Simulation summary

When ring fragment cyclo[CCCHCHCH] adsorbed on the Si-terminated NbSi₂(101̄2) facet is calculated with rev-vdW-DF2 (remark: this method missed its lab check; the surface itself rearranges), the reaction energy of formation from gaseous CH₄ and gaseous H₂ is 5.08 eV.
We ran DD-r²SCAN on Fe replacing Hf in monoclinic hafnium dioxide (net spin 5 μB at charge +1 and 4 μB at charge 0) (remark: the spin is unsure) and found that its (1+/0) CTL above the VBM is 1.14 eV and its (1+/0) CTL below the CBM is 5.44 eV.
We ran ωB97M-V//ωB97X-D3(BJ) on the gas-phase dissociation c-C4F7⁺ → C4F6 (SMILES FC1(F)[C]C(F)(F)C1(F)F) + F⁺ (parent molecule: heptafluorocyclobutyl radical) (remark: not checked against measurements) and found that its D(0 K) is 12.69 eV.
When a Ga atom (bonded to 4 O; to 5 O without the defect; 2.36 Å from the defect) at an O vacancy (charge +2; the missing O was bonded to 1 In and 2 Ga; nearest metals Ga at 2.2 Å, In at 2.3 Å, Ga at 2.4 Å, Ga at 3.4 Å and Zn at 3.5 Å) in amorphous In-Ga-Zn oxide (In:Ga:Zn = 2:3:1) is calculated with LAK on r²SCAN geometries (remark: such values missed their lab check; a learned potential made the glass), the ⁷¹Ga QCC (C_Q) is 8.5 MHz.
When gaseous PtCl⁺ (cation of: platinum monochloride) is calculated with ωB97M-V//ωB97X-D3(BJ), the ground-state multiplicity is 3.
When an O atom (bonded to H and C, and to 2 Mo of the surface) of intact adsorbed iPrOH on Mo(110), with half a layer of O in threefold hollows (2×1) (coverage 0.89 per nm²) is calculated with r²SCAN ΔSCF on r²SCAN+rVV10 geometries (remark: not checked against measurements), the core-level O 1s binding-energy shift (relative to O bonded to H and C in gaseous iPrOH, after adding the adsorbate-free surface's work function) is 0.21 eV, the initial-state part of the O 1s shift (relative to O bonded to H and C in gaseous iPrOH, after adding the adsorbate-free surface's work function) is 3.32 eV and the final-state (screening) part of the O 1s shift (relative to O bonded to H and C in gaseous iPrOH, after adding the adsorbate-free surface's work function) is -3.11 eV.
When an isolated slab with 16 metal-atom layers built from bulk P42/nmc Hf₀.₅Zr₀.₅O₂ in the (100) orientation (indexed on a 3.6 × 3.6 × 5.2 Å cell, Hf and Zr in alternate planes, bare) is calculated with r²SCAN+rVV10 (remark: not checked against measurements), the cation-plane spacing d(7–8), numbered from the outermost plane, mean of top and bottom is 1.705 Å and the cation-plane spacing d(8–9), numbered from the outermost plane, mean of top and bottom is 1.869 Å.
When the gas-phase ion-pair formation e⁻ + Ti(MeCp)F3 → Ti(MeCp)F2⁺ + F⁻ + e⁻ is calculated with PBE0-D3(BJ)//ωB97X-D3(BJ) (remark: not checked against measurements), the thermochemical threshold at 0 K is 9.54 eV.
We ran rev-vdW-DF2 on the bond scission of adsorbed BHCl₂ that gives BCl₂* and H* on ruthenium (0001) (remark: not checked against measurements) and found that its reaction energy E_rxn, non-interacting separate adsorbates is 0.03 eV.
We ran harmonic transition-state theory on optB88-vdW//rev-vdW-DF2 on the reaction Ru(chd)(CO)2* → Ru(CO)2* + chd* on Ru/Si-terminated CsCl-type RuSi(110) (chd: 1,3-cyclohexadiene) (remark: the same calculation in rev-vdW-DF2 missed its lab check on barriers) and found that its log10 of the rate constant of the forward reaction in s⁻¹ at 200 °C is -1.2, its log10 of the rate constant of the forward reaction in s⁻¹ at 300 °C is 1.3, its log10 of the rate constant of the forward reaction in s⁻¹ at 400 °C is 3.0 and its lg(k_rev/s⁻¹) at 300 °C, site-normalised, unit coverages is 2.9.
We ran PBEsol ΔSCF on r²SCAN+rVV10 geometries on an N atom (in C12H33N4Zr; bonded to 2 C and Zr; one of 3 alike) of reacted Zr(NEtMe)4 (turned into C12H33N4Zr (with H from the slab, on O)) on α-quartz SiO2(0001) with 9.7 geminal silanols per nm² (coverage 0.70 per nm²) (remark: its lab check passed, but had no case like this; other products may be lower) and found that its EB(N 1s) (adsorbate-free surface E_vac = 0, calibrated to one experimental line) is 402.77 eV.
We ran r²SCAN on R3m InGaZnO₄ with Si substituted for 4% of the In atoms (4.9×10²⁰ cm⁻³) (crystal with Ga and Zn in separate layers, periodic array of neutral dopants, at the undoped r2SCAN lattice, no spin-orbit coupling) (remark: not checked against measurements) and found that its EF − E_CBM is 0.785 eV.
When the gas-phase dissociation NiCp2 → NiCp + Cp is calculated with ωB97M-V//ωB97X-D3(BJ) (remark: not checked against measurements), the D_0 is 3.38 eV.
When the reaction ScI* + F* + HI(g) → ScI2* + HF(g) at a top Sc atom (originally bonded to 6 F) on ScF3(100) at its sixfold site (1.62 nm² cell) is calculated with rev-vdW-DF2//r²SCAN+rVV10 (remark: not checked against measurements), the ΔE_rxn for the ligand-uptake step is 0.16 eV.
When a Na interstitial in germanium (charge +1, no free-carrier scattering, 1e20 defects/cm³) is calculated with r²SCAN + T-matrix and Boltzmann transport (remark: this method missed its lab check on dopants that give free carriers), the κL (300 K, massless defect, IFC perturbation only) is 47.7 W/m·K.
When the reaction Ir(MeCp)(chd)* → Ir(cyclo[C(CH2)CHCHCHCH])(chd)* + H* on Ir(111) precovered with 1.2 (MeCp) per nm² (1.61 nm² cell, chd: 1,3-cyclohexadiene) is calculated with harmonic transition-state theory on r²SCAN+rVV10//rev-vdW-DF2 (remark: the same calculation in rev-vdW-DF2 missed its lab check on clean surfaces' barriers; may be too fast, as any rise to the separated fragments isn't counted), the log10 of the rate constant of the forward reaction in s⁻¹ at 200 °C is 7.2, the log10 of the rate constant of the forward reaction in s⁻¹ at 300 °C is 8.1 and the log10 of the rate constant of the forward reaction in s⁻¹ at 400 °C is 8.8.
When tetragonal (P42/nmc) ZrO2 with In on 6.25% of the cation sites and compensating vacancies on 1.56% of the O sites (clamped to the polar phase's (111) plane at +2% biaxial strain, in its own lowest orientation, one quasi-random Zr30In2O63 cell) is calculated with r²SCAN+rVV10 (remark: the tetragonal cell is distorted, and is tetragonal only on average), the effective CN of In is 5.7, the d_mean(In), bond length is 2.176 Å, the effective CN of Zr is 6.5, the d_mean(Zr), bond length is 2.148 Å, the effective CN of O is 3.3 and the d_mean(O), bond length is 2.150 Å.
When Sc on Si's site in beta-Si3N4 [P63/m] (charge -1, no free-carrier scattering, 1e20 defects/cm³, averaged over directions) is calculated with r²SCAN + T-matrix and Boltzmann transport (remark: this method missed its lab check on dopants that give free carriers; the defect's scattering is probably a little low; this method makes the pure crystal's conductivity far too high; a defect's relative effect may be much too large), the lattice thermal conductivity reduction at 300 K is 61 %.
When gaseous Ir(EtCp)(cod) (name: (1,5-cyclooctadiene)(ethylcyclopentadienyl)iridium) is calculated with ωB97M-V without VV10//ωB97X-D3(BJ), the μ is 1.32 D.
We ran ωB97M-V//r²SCAN+rVV10 on the reaction Zn* + 2 Cl* + C2H6(g) → Zn vacancy + ZnCl(C2H5)(g) + HCl(g) at a top Zn atom (originally bonded to 4 Cl) on δ-ZnCl2(100) (1.82 nm² cell) (remark: r2SCAN+rVV10 missed its lab check on which materials etch) and found that its energy change of the overall reaction per etched atom is 3.98 eV.
When the gas-phase dissociation ZnEt(tBu) → Zn(tBu) + C2H5 is calculated with r²SCAN-D4//ωB97X-D3(BJ) (remark: not checked against measurements), the D_0 is 2.41 eV.
When Li replacing Al in aluminium arsenide (with the pure elements as reservoirs) is calculated with rev-vdW-DF2 with HSE06 band edges (remark: not checked against measurements), the defect formation energy at mid-gap is 1.37 eV and the stable charge state q at midgap EF is -2 e.
When interstitial-type H defect near the boundary of non-crystalline HfO₂ on non-crystalline SiO₂ (4.0 Å into the amorphous HfO2 from interface 2, bonded to 1 O at charge +1, bonded to 3 Hf at charge -1) is calculated with HISS (remark: one site in one model; its depth differs with its charge; the same calculation in HSE06 missed its lab check), the E(+1/-1) − EV, with EV of amorphous HfO₂ is 4.62 eV.
When the gas-phase dissociative ionization e⁻ + WF6(PMe3) → WF5(PMe3) + F⁺ + 2 e⁻ is calculated with r²SCAN-D4//ωB97X-D3(BJ) (remark: not checked against measurements), the thermochemical threshold at 0 K is 21.88 eV.
We ran LAK on r²SCAN geometries on an In atom (bonded to 5 O at 2.05 to 2.25 Å) in amorphous In-Ga-Zn oxide (In:Ga:Zn = 1:3:6) (defect-free, quenched sample 2) (remark: such values missed their lab check, which had only other elements; a learned potential made the glass; the sign means little, as η is near 1) and found that its ¹¹⁵In quadrupolar coupling constant C_Q is -175 MHz.
We ran HSE06 on Ce on Al's site in α-Al2O3 [R-3c] (charge +1) and found that its smallest eigenvalue of the on-site force-constant matrix of Ce is 16.9 eV/Å², its intermediate principal value of the onsite force-constant tensor Φii of the cerium atom is 36.3 eV/Å² and its maximum principal value of the onsite force-constant tensor Φii of the cerium atom is 36.3 eV/Å².
When a C atom (in C7H10Ru; bonded to 2 H and 2 C) of the adsorbed product of the step Si-H* + Ru(EtCp)(dmpd) → Si-Ru(EtCp)* + Hdmpd (dmpd = 2,4-dimethylpentadienyl) on Si(100)-(2×1), with one H on each dimer atom (coverage 0.85 per nm²) is calculated with r²SCAN ΔSCF on r²SCAN+rVV10 geometries (remark: its lab check passed, but had no case like this; the product may have lower forms), the EB(C 1s) (adsorbate-free surface E_vac = 0, calibrated to one experimental line) is 290.21 eV.
We ran CCSD(T)//PBE0-D3(BJ) on the gas-phase reaction IrCp(CO)(PEt3) → IrCp(CO) + PEt3 (remark: not checked against measurements; a ground state's spin is unsure) and found that its bond dissociation enthalpy at 298 K is 322.8 kJ mol⁻¹.
When defect complex of Sn_Ga and H near the interface of amorphous HfO₂ on amorphous InGaZnO₄ (2.9 Å into the amorphous InGaZnO4 from interface 1) is calculated with HSE06 (remark: one site in one model), the integrated spin density in charge state +2 is 0.00 Bohr magnetons.
We ran transition-state theory on r²SCAN+rVV10 on the reaction [C2H6N]* + RuCp2 → C5H5* + [C2H6N]Ru(C5H5) (RuCp2 = bis(cyclopentadienyl)ruthenium) at a full inhibitor layer of bis(dimethylamino)dimethylsilane (bound by SiMe2(NMe2)2 → SiC4H12N* + C2H6N*; 1.1 per nm²), less one molecule per cell, on clean TiN (100) facet (1.78 nm² cell, gas at 10 Pa) (remark: not checked against measurements; from a constrained structure, not a true saddle; the final products' energy is unknown; with estimated vibrations) and found that its log₁₀ of the net reaction rate per surface site (s⁻¹) at 150 °C, side reactions ignored is -40.3, its log₁₀ of the net reaction rate per surface site (s⁻¹) at 250 °C, side reactions ignored is -32.6 and its log₁₀ of the net reaction rate per surface site (s⁻¹) at 350 °C, side reactions ignored is -27.3.
When the O atom (of those within 4 Å) whose 1s level changes most at an O vacancy (charge +2) in amorphous In-Ga-Zn oxide (In:Ga:Zn = 1:1:4) is calculated with r²SCAN with a full core hole (remark: such values missed their lab check; a learned potential made the glass; some sites include a lasting rearrangement of the glass), the O K-edge onset (σ = 0.25 Mb, 1 eV broadening, calibrated to expt. ZnO peak, avg. of 16 sites) is 531.88 eV, the photon energy at which the O K-edge absorption cross-section rises to 0.25 Mb (lowest of 16 sites, 1 eV broadening, calibrated on the experimental ZnO peak) is 531.12 eV, the photon energy at which the O K-edge absorption cross-section rises to 0.25 Mb (highest of 16 sites, 1 eV broadening, calibrated on the experimental ZnO peak) is 533.11 eV, the variability (1 SD) of the O K-edge absorption threshold across 16 sites is 0.52 eV, the O K-edge onset for O bonded to 1 In + 1 Ga + 1 Zn (σ = 0.25 Mb, 1 eV broadening, calibrated to expt. ZnO peak, avg. of 4 sites) is 531.74 eV and the 3-site average of the K-shell photoabsorption threshold Eth of O in 4-fold Zn coordination (0.25 Mb crossing, 1 eV smearing, calibrated to the experimental ZnO peak position) is 532.01 eV.
We ran r²SCAN+rVV10 on polar orthorhombic (Pca21) HfO2 with Al on 12.5% of the cation sites and Nb on 12.5% of the cation sites (stress-free, one quasi-random Hf24Al4Nb4O64 cell, single domain, axis 1 the long one and 3 along the polarization as counted from fluorite) (remark: not checked against measurements) and found that its thin-film piezoelectric coefficient d33,f along c, substrate-clamped is -6.58 pm/V.